DFT results

formula	functional	d(Ge-S) to the leaving ligand in the reactant [Å]	Wiberg-Mayer bond order to the leaving group (total)	relaxed force constant of the bond that breaks [N/m]	net charge on the dissociating ligand in the undissociated reactant from Bader analysis [e]	vertical electronic dissociation energy (unrelaxed fragments) [kJ/mol]
gas-phase reaction GeMe3(SMe) → GeMe3 + SMe	PBE0-D3(BJ)	2.230	0.92	204	-0.46	336
gas-phase reaction Ge(SMe)4 → Ge(SMe)3 + SMe	PBE0-D3(BJ)	2.210	0.92	212	-0.37	311